Simulation summary

## gas-phase dissociation tmeda → (CH3)2NCH2CH2N(CH2)CH3 + H, parent molecule: tetramethylethylenediamine
PBE0-D3(BJ)//ωB97X-D3(BJ) results
remark: not checked against measurements
bond dissociation energy at 0 K: 3.70 eV

## interstitial H in a non-crystalline In-Ga-Zn mixed oxide (In:Ga:Zn = 1:2:1 by moles of metal), charge -1, H bonded to an O whose neighbours are Ga at 1.86 Å, In at 2.14 Å, In at 2.61 Å, next O at 1.55 Å from the H
DFT-r2SCAN results
remark: a learned potential made the glass; this method's wavenumbers just missed their lab check
harmonic O-H stretch wavenumber: 2882 cm-1
O-H bond length: 1.006 Å
Bader charge of H: 0.62 e

## amorphous Ga-Zn oxide (Ga:Zn = 1:5), O atom (bonded to 5 Zn; 3.92 Å from the defect) at an O vacancy holding one H (charge +1; as H on metal; the missing O was bonded to 4 Zn; nearest metals Zn at 1.7 Å, Zn at 2.1 Å, Zn at 2.8 Å, Zn at 3.2 Å and Zn at 3.6 Å)
LAK on r²SCAN geometries results
remark: such values missed their lab check; a learned potential made the glass; includes a lasting rearrangement of the glass; the sign means little, as η is near 1
quadrupole coupling C_Q of ¹⁷O: 1.54 MHz

## amorphous oxide of In and Zn in the atomic ratio 1:3, Zn atom (bonded to 4 O at 1.92 to 2.15 Å), defect-free, melt-quenched sample 3
LAK on r²SCAN geometries results
remark: such values missed their lab check; a learned potential made the glass
quadrupole coupling C_Q of ⁶⁷Zn: -25.5 MHz

## Si-doped o-HfO2 (Pca2₁) at 12.5% of the cation sites, with the dopants layered in successive adjacent cation planes perpendicular to a, supercell of Hf28Si4O64, σ_ij = 0 for all components
DFT (LDA) results
remark: not checked against measurements
lattice constant a: 5.127 Å
lattice constant b: 4.934 Å
lattice constant c: 4.976 Å

## amorphous mixed oxide of indium, gallium and zinc in the atomic proportions 4:1:1, Zn atom (bonded to 3 O and 1 H; to 4 O without the defect; 2.18 Å from the defect) at an O vacancy holding one H (charge +1; as H on metal; the missing O was bonded to 3 In and 1 Zn; nearest metals In at 2.0 Å, In at 2.2 Å, Zn at 2.3 Å, In at 2.4 Å and Zn at 3.2 Å)
LAK on r²SCAN geometries results
remark: such values missed their lab check; a learned potential made the glass
quadrupole coupling C_Q of ⁶⁷Zn: 38.3 MHz

## the reaction Al(N(CH3)3)* → Al* + N(CH3)3* on Rh(111)
RPBE//rev-vdW-DF2 results
remark: this method puts whole depositions too far uphill
reaction energy (each species adsorbed separately): 0.90 eV

## amorphous mixed oxide of indium, gallium and zinc in the atomic proportions 1:1:2, Zn atom (neighbours O at 1.94, 1.99, 2.07 and 2.08 Å; H at 1.86 Å; nearest metal Zn at 2.90 Å; 1.86 Å from the defect) at an O vacancy holding two H (charge +1; as two H on metals; the missing O was bonded to 1 Ga and 2 Zn; nearest metals Ga at 1.9 Å, Zn at 2.0 Å, Zn at 2.2 Å, Zn at 3.2 Å and Ga at 3.3 Å)
LAK on r²SCAN geometries results
remark: a learned potential made the glass; the structure isn't a minimum in HSE06; this form is never the stable one in HSE06
net s spin on the atom (in its PAW sphere): -0.007 electrons
net p spin on the atom (in its PAW sphere): -0.001 electrons
net d spin on the atom (in its PAW sphere): 0.054 electrons